Relaxed structures from a DFT study of HI adsorbed on Mo(110) precovered with 1.1 PhMe per nm²

They can include metastable forms and reference structures, such as a clean host or a free molecule. Learned potentials proposed many of the starting structures, and made any amorphous part.

A slab (C14H17IMo100), relaxed in rev-vdW-DF2 with the first 50 atoms held:
132
Lattice="13.6343 0 0 -4.5448 12.8545 0 0 0 25" pbc="T T F"
Mo 0 0 6
Mo 2.727 0 6
Mo 5.454 0 6
Mo 8.181 0 6
Mo 10.907 0 6
Mo -0.909 2.571 6
Mo 1.818 2.571 6
Mo 4.545 2.571 6
Mo 7.272 2.571 6
Mo 9.998 2.571 6
Mo -1.818 5.142 6
Mo 0.909 5.142 6
Mo 3.636 5.142 6
Mo 6.363 5.142 6
Mo 9.089 5.142 6
Mo -2.727 7.713 6
Mo 0 7.713 6
Mo 2.727 7.713 6
Mo 5.454 7.713 6
Mo 8.181 7.713 6
Mo -3.636 10.284 6
Mo -0.909 10.284 6
Mo 1.818 10.284 6
Mo 4.545 10.284 6
Mo 7.272 10.284 6
Mo 0.909 1.286 8.226
Mo 3.636 1.286 8.226
Mo 6.363 1.286 8.226
Mo 9.089 1.286 8.226
Mo 11.816 1.286 8.226
Mo 0 3.856 8.226
Mo 2.727 3.856 8.226
Mo 5.454 3.856 8.226
Mo 8.181 3.856 8.226
Mo 10.907 3.856 8.226
Mo -0.909 6.427 8.226
Mo 1.818 6.427 8.226
Mo 4.545 6.427 8.226
Mo 7.272 6.427 8.226
Mo 9.999 6.427 8.226
Mo -1.818 8.998 8.226
Mo 0.909 8.998 8.226
Mo 3.636 8.998 8.226
Mo 6.363 8.998 8.226
Mo 9.089 8.998 8.226
Mo -2.727 11.569 8.226
Mo 0 11.569 8.226
Mo 2.727 11.569 8.226
Mo 5.454 11.569 8.226
Mo 8.181 11.569 8.226
Mo 2.73 0.001 10.441
Mo 10.921 0.009 10.437
Mo 7.269 2.558 10.445
Mo 0.904 5.135 10.444
Mo 9.093 5.14 10.439
Mo 2.727 7.708 10.446
Mo 5.451 7.717 10.445
Mo 5.453 0.007 10.467
Mo 1.831 2.563 10.455
Mo 4.545 2.574 10.451
Mo 9.983 2.572 10.456
Mo 12.716 2.575 10.463
Mo 3.631 5.143 10.458
Mo 6.367 5.135 10.466
Mo 11.81 5.154 10.45
Mo -2.713 7.716 10.451
Mo 0.013 7.705 10.46
Mo 8.191 7.712 10.471
Mo -0.922 10.287 10.467
Mo 1.806 10.283 10.453
Mo 4.542 10.29 10.462
Mo 7.264 10.293 10.462
Mo 9.996 10.281 10.45
Mo -4.528 12.846 10.456
Mo 3.653 12.841 10.469
Mo 0.907 1.284 12.65
Mo 6.401 1.309 12.552
Mo 9.117 1.294 12.569
Mo 11.832 1.263 12.567
Mo 0.029 3.858 12.574
Mo 2.716 3.901 12.567
Mo 5.445 3.865 12.578
Mo -0.884 6.404 12.591
Mo 1.827 6.433 12.607
Mo 4.551 6.427 12.606
Mo 7.215 6.468 12.622
Mo -1.811 8.953 12.555
Mo 0.913 8.977 12.588
Mo 3.638 8.956 12.575
Mo 6.355 8.97 12.605
Mo 9.083 9.005 12.575
Mo 0.018 11.546 12.649
Mo 2.707 11.6 12.637
Mo 8.14 11.562 12.565
Mo 3.646 1.3 12.713
Mo 10.932 3.843 12.749
Mo 8.189 3.871 12.673
Mo 9.999 6.403 12.68
Mo 5.484 11.546 12.659
Mo -2.732 11.558 12.725
C 8.404 5.623 14.619
C 1.302 0.117 14.765
C 2.154 1.304 14.783
C 9.418 3.37 14.818
C 10.863 5.392 14.833
C -1.24 11.527 14.76
C -0.385 12.712 14.773
C 3.58 1.165 14.933
C 10.77 3.932 14.925
C 8.24 4.193 14.857
C 9.703 6.241 14.861
H 7.523 6.251 14.886
C -2.675 11.646 14.938
H 0.277 0.235 15.133
H 1.717 2.239 15.144
H -0.799 10.593 15.124
I 4.11 11.188 15.078
H 0.647 12.589 15.117
H 9.313 2.331 15.161
H -1.823 5.827 15.178
H 7.33 3.816 15.328
H 9.76 7.222 15.337
H 4.149 1.952 15.427
H 11.766 2.119 15.579
H -0.834 3.568 15.598
H -3.024 9.62 15.601
H 9.155 10.646 15.598
C 11.777 3.203 15.788
C -3.396 10.639 15.799
H 4.041 12.678 16.055
H 11.55 3.349 16.862
H -3.24 10.859 16.872

A slab (C14H17IMo100), relaxed in rev-vdW-DF2 with the first 50 atoms held:
132
Lattice="13.6343 0 0 -4.5448 12.8545 0 0 0 25" pbc="T T F"
Mo 0 0 6
Mo 2.727 0 6
Mo 5.454 0 6
Mo 8.181 0 6
Mo 10.907 0 6
Mo -0.909 2.571 6
Mo 1.818 2.571 6
Mo 4.545 2.571 6
Mo 7.272 2.571 6
Mo 9.998 2.571 6
Mo -1.818 5.142 6
Mo 0.909 5.142 6
Mo 3.636 5.142 6
Mo 6.363 5.142 6
Mo 9.089 5.142 6
Mo -2.727 7.713 6
Mo 0 7.713 6
Mo 2.727 7.713 6
Mo 5.454 7.713 6
Mo 8.181 7.713 6
Mo -3.636 10.284 6
Mo -0.909 10.284 6
Mo 1.818 10.284 6
Mo 4.545 10.284 6
Mo 7.272 10.284 6
Mo 0.909 1.286 8.226
Mo 3.636 1.286 8.226
Mo 6.363 1.286 8.226
Mo 9.089 1.286 8.226
Mo 11.816 1.286 8.226
Mo 0 3.856 8.226
Mo 2.727 3.856 8.226
Mo 5.454 3.856 8.226
Mo 8.181 3.856 8.226
Mo 10.907 3.856 8.226
Mo -0.909 6.427 8.226
Mo 1.818 6.427 8.226
Mo 4.545 6.427 8.226
Mo 7.272 6.427 8.226
Mo 9.999 6.427 8.226
Mo -1.818 8.998 8.226
Mo 0.909 8.998 8.226
Mo 3.636 8.998 8.226
Mo 6.363 8.998 8.226
Mo 9.089 8.998 8.226
Mo -2.727 11.569 8.226
Mo 0 11.569 8.226
Mo 2.727 11.569 8.226
Mo 5.454 11.569 8.226
Mo 8.181 11.569 8.226
Mo 7.273 2.568 10.437
Mo 0.908 5.136 10.437
Mo 3.633 5.14 10.447
Mo 9.091 5.141 10.434
Mo -2.727 7.717 10.436
Mo -0.904 10.294 10.446
Mo 4.549 10.299 10.437
Mo 0.901 12.842 10.445
Mo 9.084 12.851 10.448
Mo 2.721 0.005 10.47
Mo 8.16 0.003 10.451
Mo 10.885 0.01 10.461
Mo -0.904 2.563 10.451
Mo 1.822 2.576 10.457
Mo 4.553 2.566 10.469
Mo 9.992 2.591 10.457
Mo 6.366 5.143 10.478
Mo 11.808 5.142 10.476
Mo -0.01 7.719 10.467
Mo 2.73 7.712 10.461
Mo 5.44 7.716 10.466
Mo 8.189 7.689 10.451
Mo -3.615 10.283 10.451
Mo 1.827 10.277 10.474
Mo 7.291 10.266 10.462
Mo 0.904 1.291 12.613
Mo 3.62 1.288 12.589
Mo 11.851 1.268 12.588
Mo 2.724 3.843 12.601
Mo 10.939 3.817 12.583
Mo 0.008 3.852 12.601
Mo 5.408 3.897 12.613
Mo -0.864 6.383 12.614
Mo 1.784 6.414 12.572
Mo 7.257 6.471 12.583
Mo 0.903 8.996 12.592
Mo 6.354 9.018 12.561
Mo -2.75 11.58 12.588
Mo -0.002 11.568 12.574
Mo 2.745 11.563 12.588
Mo 5.46 11.561 12.576
Mo 8.174 11.591 12.584
Mo 6.373 1.288 12.678
Mo 9.115 1.264 12.741
Mo 8.184 3.834 12.66
Mo 4.579 6.403 12.666
Mo 9.999 6.446 12.66
Mo -1.832 8.99 12.685
Mo 3.612 9.016 12.651
Mo 9.073 9.018 12.74
C 6.625 3.08 14.616
C -2.07 7.22 14.621
C 7.629 0.825 14.832
C 9.083 2.838 14.801
C 7.929 3.697 14.844
C 10.262 6.596 14.842
C 9.103 7.45 14.794
C -3.085 9.47 14.832
C 8.983 1.379 14.918
C 6.456 1.652 14.861
H 5.749 3.713 14.885
H -1.192 6.59 14.891
C -1.908 8.647 14.868
C 9.197 8.911 14.916
H 10.041 3.262 15.136
H 8.146 7.022 15.13
I 3.667 7.602 15.081
H -2.983 10.508 15.178
H 2.978 12.643 15.18
H 5.542 1.283 15.332
H 7.991 4.672 15.33
H 10.204 5.624 15.336
H -0.996 9.022 15.338
H 11.02 1.018 15.578
H 7.161 9.263 15.58
H 8.193 10.712 15.588
H 5.441 12.427 15.582
C 9.997 0.658 15.779
C 8.184 9.626 15.781
H 5.09 7.958 16.087
H 9.78 0.816 16.853
H 8.4 9.463 16.854

A slab (C14H17IMo100), relaxed in rev-vdW-DF2 with the first 50 atoms held:
132
Lattice="13.6343 0 0 -4.5448 12.8545 0 0 0 25" pbc="T T F"
Mo 0 0 6
Mo 2.727 0 6
Mo 5.454 0 6
Mo 8.181 0 6
Mo 10.907 0 6
Mo -0.909 2.571 6
Mo 1.818 2.571 6
Mo 4.545 2.571 6
Mo 7.272 2.571 6
Mo 9.998 2.571 6
Mo -1.818 5.142 6
Mo 0.909 5.142 6
Mo 3.636 5.142 6
Mo 6.363 5.142 6
Mo 9.089 5.142 6
Mo -2.727 7.713 6
Mo 0 7.713 6
Mo 2.727 7.713 6
Mo 5.454 7.713 6
Mo 8.181 7.713 6
Mo -3.636 10.284 6
Mo -0.909 10.284 6
Mo 1.818 10.284 6
Mo 4.545 10.284 6
Mo 7.272 10.284 6
Mo 0.909 1.286 8.226
Mo 3.636 1.286 8.226
Mo 6.363 1.286 8.226
Mo 9.089 1.286 8.226
Mo 11.816 1.286 8.226
Mo 0 3.856 8.226
Mo 2.727 3.856 8.226
Mo 5.454 3.856 8.226
Mo 8.181 3.856 8.226
Mo 10.907 3.856 8.226
Mo -0.909 6.427 8.226
Mo 1.818 6.427 8.226
Mo 4.545 6.427 8.226
Mo 7.272 6.427 8.226
Mo 9.999 6.427 8.226
Mo -1.818 8.998 8.226
Mo 0.909 8.998 8.226
Mo 3.636 8.998 8.226
Mo 6.363 8.998 8.226
Mo 9.089 8.998 8.226
Mo -2.727 11.569 8.226
Mo 0 11.569 8.226
Mo 2.727 11.569 8.226
Mo 5.454 11.569 8.226
Mo 8.181 11.569 8.226
Mo 2.727 0.006 10.438
Mo 4.553 2.582 10.448
Mo 10.004 2.573 10.446
Mo 0.899 5.137 10.437
Mo 9.071 5.142 10.448
Mo 0.003 7.711 10.448
Mo 8.181 7.704 10.435
Mo -3.634 10.283 10.433
Mo 1.828 10.276 10.449
Mo 4.544 10.297 10.438
Mo 5.445 0.002 10.467
Mo 8.177 0 10.453
Mo 10.901 0.004 10.453
Mo -0.889 2.557 10.458
Mo 1.841 2.572 10.456
Mo 7.278 2.568 10.468
Mo 3.626 5.135 10.469
Mo 6.35 5.138 10.456
Mo 11.795 5.156 10.457
Mo -2.733 7.734 10.454
Mo 2.734 7.713 10.46
Mo 5.452 7.707 10.485
Mo -0.916 10.285 10.474
Mo 7.282 10.282 10.475
Mo -4.539 12.834 10.457
Mo 6.381 1.286 12.588
Mo 9.09 1.282 12.608
Mo 11.785 1.301 12.589
Mo 8.206 3.847 12.585
Mo 10.918 3.833 12.584
Mo -0.012 3.873 12.577
Mo 2.707 3.853 12.589
Mo 5.458 3.854 12.581
Mo -0.89 6.409 12.593
Mo 1.772 6.414 12.569
Mo 4.562 6.391 12.643
Mo -1.79 8.961 12.588
Mo 0.888 8.993 12.609
Mo 3.613 9.018 12.641
Mo 6.345 9.052 12.583
Mo 0.055 11.524 12.611
Mo 2.73 11.574 12.602
Mo 5.447 11.581 12.596
Mo 8.156 11.616 12.581
Mo 0.881 1.311 12.741
Mo 3.629 1.275 12.682
Mo 7.302 6.432 12.688
Mo 10.032 6.404 12.739
Mo 9.099 8.983 12.661
Mo -2.728 11.59 12.657
C 7.571 8.24 14.622
C -1.155 12.369 14.618
C 2.367 1.76 14.825
C 8.586 5.985 14.831
C 10.032 8.003 14.777
C 8.874 8.858 14.843
C -2.454 11.742 14.84
C -3.616 12.59 14.799
C 3.548 0.942 14.864
C 1.017 1.195 14.917
C 9.939 6.542 14.91
C 7.41 6.809 14.864
H 6.701 8.873 14.903
H -0.275 11.742 14.888
I 3.553 7.586 15.061
H -2.643 8.431 15.107
H 9.065 12.159 15.139
H 2.465 2.8 15.169
H 8.483 4.951 15.184
H 4.456 1.32 15.336
H 8.94 9.831 15.333
H -2.507 10.769 15.333
H 6.513 6.439 15.363
H 12.612 1.547 15.574
H 0.01 2.994 15.591
H 10.939 4.747 15.604
H -1.655 6.188 15.56
C 0 1.908 15.78
C 10.956 5.836 15.778
H 4.897 7.987 16.187
H 10.749 6.019 16.85
H 0.214 1.742 16.854
